β-Si3N4 (space group P63/m), Pt on Si's site, net spin 0 μB at charge 0 and 1 μB at charge -1 / DD-r²SCAN / ΔQ (0/-1): 3.28 amu^½ Å / max. atomic displacement, 0/-1: 0.27 angstrom
interstitial O in a stack of amorphous Al2O3 between Mo(110) electrodes, 1.3 Å from the electrode's outer plane at interface 2, 8.9×10¹³ per cm² / HSE06 (remark: one site in one model; not checked against measurements) / defect formation energy for electrons exchanged with the electrode Fermi level, with respect to O2 molecules: -3.72 eV
a-HfO2 with a surface OH coverage of 6.7 per nm², inhibitor layer of iodoethane (bound by EtI → C2H5* + I*), supercell area 1.19 nm², surface density 0.8 molecules per nm² / r²SCAN+rVV10 (remark: one patch of a glass that a learned potential made) / fractional surface coverage by the molecules' van der Waals spheres: 0.26 / maximum opening diameter: 7.4 angstrom / mean z_top of the molecules above the surface: 1.5 angstrom
dried amorphous SiO2, with strained, exposed Si and 1.4 free OH per nm², reaction [C6H5N]H* + HfCl4 → [C6H5N]HfCl3* + HCl at a full inhibitor layer of aniline (bound by aniline → C6H6N* + H*; 1.4 per nm²), less one molecule per cell,, 1.45 nm² cell, gas at 10 Pa / transition-state theory on HSE06-D3(BJ)//r²SCAN+rVV10 (remark: not checked against measurements; an unconfirmed saddle; one patch of a glass that a learned potential made; the slab has a lower form; with estimated vibrations) / log10 of the first-order rate constant for reaction of the adsorbed species, in s⁻¹, at 250 °C: -5.0
amorphous InGaZnO4 generated with a cooling rate of 270 K/ps, In atom (bonded to 6 O; 3.79 Å from the defect) at an O vacancy (charge +2; the missing O was bonded to 1 In and 3 Zn; nearest metals Zn at 1.9 Å, Zn at 2.1 Å, In at 2.6 Å, Zn at 2.9 Å and Ga at 3.3 Å) / LAK on r²SCAN geometries (remark: such values missed their lab check, which had only other elements; a learned potential made the glass; includes a lasting rearrangement of the glass; the sign means little, as η is near 1) / C_Q(¹¹⁵In): 202 MHz
added Ag atom in a-SiO2, charge -1 e, most stable site in each amorphous cell, cell-averaged / r²SCAN (remark: a learned potential made the glass) / atoms-in-molecules (AIM) charge on Ag: -0.04 e / M_tot: 0 μB
PtOCl2⁻(g) → PtCl2⁻(g) + O(g) / ωB97M-V//ωB97X-D3(BJ) (remark: not checked against measurements) / ΔE_diss(0 K): 2.61 eV
an isolated pair of neutral Ne and Sn atoms, lowest electronic state found, head-on collision, by centre-of-mass energy / scalar-relativistic LDA (remark: not checked against measurements) / minimum interatomic separation R_min in a collision at 1000 eV: 0.4968 angstrom / minimum interatomic separation R_min in a collision at 3000 eV: 0.3278 angstrom
Si(001)/Si4O5N2 interface, Si dangling bond (backed by three Si, a model of the Pb1 centre) near the interface, 1.0 Å into the Si from interface 2, total charge +1, reaction: Si-H + H in a bond of the channel → bare Si + H2 / r²SCAN (remark: one path at one site in one model; the H2 is bound to the site; the reactants have a lower arrangement; only H's modes are counted; the same calculation in HSE06 missed its lab check) / zero-point energy correction to the forward activation energy, with hydrogen: -0.076 eV / zero-point energy of the transition state minus that of the reactant state, with deuterium: -0.054 eV / ΔZPE‡_rev (H): -0.067 eV / ZPE(transition state) − ZPE(final state) for deuterium: -0.047 eV / change in reaction energy due to zero-point energy, for hydrogen: -0.009 eV / ΔZPE of reaction for D: -0.006 eV
HCl adsorbed on clean Ge(100)-(2×2), primitive cell, buckled dimers, molecular adsorption, coverage 0.78 nm⁻² / r²SCAN+rVV10 (remark: this method missed its lab check; at best metastable, as a reacted form is lower in r2SCAN+rVV10) / adsorption energy (negative if bound): -0.41 eV
a parallel bilayer of WSe2 in AbA BcB stacking, sites lettered from the bottom, anions in capitals, doped by two symmetric gates, carriers at 300 K, atoms held fixed, steps are vacuum above minus below, each extrapolated to the plane midway between the outermost atoms / LDA (remark: the same calculation in r2SCAN+rVV10 missed its lab check) / Δφ (3×10¹³ electrons/cm²): -34.1 mV
V_O in amorphous In-Ga-Zn-O (In:Ga:Zn = 3:1:1 at. ratio), Δμ = 0 relative to ½O2, EF = CBM, sample 6 with 168 atoms / HISS (remark: a learned potential made the glass; not checked against measurements) / E_form,min + E_mig (long-range), charge +2: 4.35 eV
Ta(NtBu)(NEt2)3 adsorbed on TiN(111), with a full layer of O in the places of the next N, and H on one O in three, molecular adsorption, coverage 0.62 nm⁻² / r²SCAN+rVV10 (remark: an idealized termination; at best metastable, as a reacted form is lower in r2SCAN+rVV10) / net QTAIM charge of the adsorbate: 0.13 e / work function shift upon adsorption: -0.22 eV
Si(110) with all other surface sites terminated by H, reaction BH2* + H* → BH* + H2(g) (elimination from an adsorbed fragment; the group's H leaves with the other site's H, and its B atom bonds to that site) at two bonded surface atoms (Si-BH2 and Si-H), cell area 1.25 nm² / HSE06-D3(BJ)//r²SCAN+rVV10 with a ωB97M-V cluster correction (remark: not checked against measurements) / energy of the separated products relative to the initial state: 2.15 eV / reaction energy (to the adsorbed products, before desorption): 2.11 eV / gaseous product desorption energy: 0.05 eV
gaseous YF2, name: yttrium difluoride / ωB97M-V//ωB97X-D3(BJ) / adiabatic IP: 6.41 eV
gas-phase reaction GaCl3(NHMe2) → GaCl3 + HNMe2 / a collision-limit estimate on ωB97M-V//PBE0-D3(BJ) (remark: not checked against measurements) / log10 of an upper bound on the high-pressure rate constant in s⁻¹ at 200 °C: 1.2 / log10 of an upper bound on the high-pressure rate constant in s⁻¹ at 300 °C: 4.2 / log10 of an upper bound on the high-pressure rate constant in s⁻¹ at 400 °C: 6.3
bond-breaking step that turns adsorbed Al(CH3)Cl into adsorbed Al(CH3) plus chlorine adatom on Al/Ni-terminated NiAl(110) / harmonic transition-state theory on rev-vdW-DF2 (remark: this method missed its lab check on barriers; no saddle was found on the path) / log10 of the forward rate constant in s⁻¹ at 200 °C: 9.0 / log10 of the forward rate constant in s⁻¹ at 300 °C: 9.8 / log10 of the forward rate constant in s⁻¹ at 400 °C: 10.4
orthorhombic intermetallic ZrIr (space group Cmcm) / PBEsol (remark: not checked against measurements) / (ħω_p,a)²: 32.5 eV² / b-axis Drude plasma energy squared: 6.37 eV² / (ħω_p,c)²: 14.6 eV²
H atom transfer from adsorbed CH2CH to the Si-terminated NbSi2(10-12) surface, leaving CH2C* / r²SCAN+rVV10//rev-vdW-DF2 (remark: the same calculation in rev-vdW-DF2 missed its lab check; the barrier may be far too high, as the path may not begin at the reactant's lowest pose) / forward activation barrier from the adsorbed reactant: 0.93 eV
zinc oxide ZnO, defect pair of nitrogen replacing oxygen and nitrogen replacing oxygen, charge +1, spin 1/2, about C1 symmetry, nucleus: Zn with 3 O at 1.92 to 1.93 Å and 1 N at 2.11 Å, 2.82 Å from the atom with the most spin / HSE06 (remark: this charge is never the stable one; the isotropic part lacks core polarization) / principal component of A(⁶⁷Zn) with the smallest absolute value: 22.7 MHz / principal component of A(⁶⁷Zn) with the second-largest absolute value: 23.1 MHz / ⁶⁷Zn HFC tensor eigenvalue of greatest magnitude: 32.2 MHz
monoclinic (P21/c) HfO2 with La on 12.5% of the cation sites, Ge on 6.25% of the cation sites and compensating vacancies on 3.12% of the O sites, stress-free, one quasi-random Hf26La4Ge2O62 cell / r²SCAN+rVV10 (remark: not checked against measurements; the monoclinic phase is strongly distorted) / minimum pseudocubic lattice parameter: 5.149 angstrom / intermediate pseudocubic lattice constant: 5.166 angstrom / length of the longest pseudocubic cell edge: 5.354 angstrom
reaction Ir(C2H4)2(acac)(g) → Ir(s) + 2 C2H4(g) + 3/2 C2H2(g) + 2 CO(g) + 2 H2(g), acac: acetylacetonate / rev-vdW-DF2 (remark: this method missed its lab check, putting depositions too far uphill) / electronic energy change of the reaction, ΔE: 6.45 eV / Gibbs free energy change at 200 °C for gaseous reactants and products each at 1 bar: 1.00 eV / Gibbs free energy change at 300 °C for gaseous reactants and products each at 1 bar: 0.03 eV / Gibbs free energy change at 400 °C for gaseous reactants and products each at 1 bar: -0.94 eV
hexagonal Ru (space group P6_3/mmc), interstitial boron (B_{i}) diffusion, parallel to [001], where diffusion is fastest, B2H6 and H2 partial pressures of 1 bar each, dilute-solution approximation, ignoring compound formation / r²SCAN+rVV10 + harmonic transition-state theory on rescaled r²SCAN geometries and vibrations (remark: the same calculation in r2SCAN missed its lab check on diffusivities) / base-10 logarithm of the permeability in atoms per meter per second at 100 °C: -7.9
gaseous CHCl2I⁺, doublet, cation of: dichloroiodomethane / ωB97X-D3(BJ) / Hirshfeld atomic spin population of hydrogen: 0.00 / lowest Hirshfeld atomic spin density among the Cl atoms: 0.00 / highest chlorine atomic spin population (Hirshfeld): 0.23 / Hirshfeld atomic spin population of iodine: 0.76
cubic ordered In0.75Al0.25As (space group P-43m), silicon replacing aluminum, ordered alloy, under the most favorable growth conditions for the defect, Δμ_Si = -0.14 eV and Δμ_Al = -1.13 eV relative to the elemental phases / r²SCAN+rVV10 with HSE06 band edges (remark: not checked against measurements) / ΔEf(q = +1) with the Fermi energy at the VBM: -0.39 eV / defect formation energy at mid-gap: 0.13 eV
amorphous In-Ga-Zn oxide (In:Ga:Zn = 1:2:1), O atom (bonded to 1 In, 2 Ga and 1 Zn; 3.61 Å from the defect) at interstitial H (charge +1; as a hydroxyl; nearest metals Ga at 2.3 Å, Zn at 2.4 Å, Ga at 2.5 Å, Zn at 2.7 Å and Ga at 2.9 Å) / r²SCAN (remark: such values missed their lab check; a learned potential made the glass) / ¹⁷O C_Q: -2.56 MHz / quadrupolar asymmetry parameter ηQ: 0.47
lone iridium adatom on suspended monolayer 1H-TaS2 with one oxygen dopant replacing an S atom of the upper face, at the highest point of the minimum-energy path through the sheet / rev-vdW-DF2 / energy penalty for distorting the sheet: 4.34 eV
amorphous ternary oxide containing indium and zinc in a mole ratio of 1 to 2, H atom (neighbours Zn at 1.60 Å (which has 3 O), In at 1.96 Å (5 O); nearest O at 2.39 and 2.46 Å) at interstitial H (charge -1; as H on metal; nearest metals Zn at 1.6 Å, In at 2.0 Å, Zn at 2.3 Å, Zn at 2.8 Å and In at 3.3 Å) / r²SCAN (remark: such values missed their lab check, which had only other elements; a learned potential made the glass; usually not the lowest form at this charge) / C_Q(²H): 0.065 MHz / quadrupolar asymmetry parameter ηQ: 0.36
perovskite CaTiO3 with 1 Y for Ti and 1 Nb for Ti in 8 formula units, lowest arrangement found, stress-free, space group P1, pseudocubic axes a ≤ b ≤ c, single domain at 0 K and fixed strain / PBEsol (remark: the same calculation in r2SCAN+rVV10 missed its lab check; seems to include a switch that may be irreversible; the cell is polar, so this may be a frozen ferroelectric's response; r2SCAN+rVV10 overestimates undoped CaTiO3's permittivity) / effective k value along a over ±1 MV/cm: 167 / change in a-axis polarization from 0 to 1 MV/cm for the field polarity with the smaller response: 8.16 μC/cm² / stored energy density at 1 MV/cm along a (stiffer field polarity): 3.32 J/cm³ / electric-field-induced polarisation at 1 MV/cm along the softer of the ±a directions: 21.23 μC/cm² / energy-storage density W at E = 1 MV/cm (E ∥ a, softer sense): 9.35 J/cm³
gaseous Rh(PMe3), name: (trimethylphosphine)rhodium / PBE0-D3(BJ)//ωB97X-D3(BJ) (remark: not checked against measurements; more diffuse functions might bind the anion more; the ion is at best metastable) / AEA: 0.22 eV / vertical detachment energy (VDE) of the anion: 0.32 eV
the reaction CHCCHCHCHC* → CHCCH* + CHCHC* on Rh(211) / RPBE//rev-vdW-DF2 / forward activation barrier from the adsorbed reactant: 1.42 eV
amorphous ternary oxide containing gallium and zinc in a mole ratio of 5 to 1, O atom (neighbours Ga at 1.83 Å (which has 4 O), Ga at 1.90 Å (3 O), Zn at 1.99 Å (4 O); 3.01 Å from the defect) at an O vacancy (charge 0; the missing O was bonded to 2 Ga and 1 Zn; nearest metals Ga at 1.6 Å, Ga at 1.8 Å, Zn at 2.5 Å, Ga at 3.0 Å and Ga at 3.3 Å) / LAK ΔSCF on r²SCAN geometries (remark: not checked against measurements; a learned potential made the glass) / O 1s core-level shift (CLS) from the mean O binding energy in the pristine film: -0.61 eV